formula & symmetry & case & theory & remark & result \\
\hline
ScAu4 & I4/m & - & BLYP & - & density of states within about 0.4 eV of the Fermi level 0.333 states/eV per atom \\
RhKTe2 & #160 & - & DFT (PBEsol) & - & lowest optical phonon at the zone centre (negative if imaginary) 86.52 cm⁻¹ \\
BaGa2Ge2 & P-3m1 & (10-11) surface, 6.7 Å film & DFT (r2SCAN) & - & mean distance to the nearest neighbour 2.636 Å; distance between the film's outermost nuclei 4.232 Å; shortest distance between two atoms 2.423 Å \\
Si2CGe & #26 & neutral Si-site vacancy (site 2 of 4), supercell size: 32 atoms & r²SCAN+SOC & - & density of states within about 0.4 eV of the Fermi level 0.147 states/eV per atom \\
Zr3SSe3Te2 & #156 & Nb substitutional on Zr (site 3 of 3), on 1 of 12 sublattice sites & r²SCAN+D3(BJ) & - & substitution energy 2.61 eV \\
Cu2UGe2 & #139 & (100) slab, t_film = 6.0 Å & DFT (PBEsol) & - & work function 4.11 eV \\
Sc4GeTe4 & #12 & I substitutional on Te (4-fold site), on 1 of 24 sublattice sites & DFT (LDA) & doubtful: it includes the strain energy of another functional's geometry & substitution energy -0.77 eV \\
WNbS2Te2 & - & isolated sheet & HISS & - & density of states within about 0.4 eV of the Fermi level 0.403 states/eV per atom \\
InHfMg2 & #123 & - & DFT (r2SCAN) & - & density of states within about 0.4 eV of the Fermi level 0.416 states/eV per atom \\
Ta2Zr10Hf4ON15 & #1 & - & hybrid DFT (HSE06) & - & density of states within about 0.4 eV of the Fermi level 0.221 states/eV per atom \\
Ta3Ti3Ge4 & #38 & - & DFT (LDA) & - & density of states within about 0.4 eV of the Fermi level 0.413 states/eV per atom \\
In4Al3P7 & R3m & - & DFT (r2SCAN) & - & lattice constant a 4.043 Å; lattice constant c 69.56 Å \\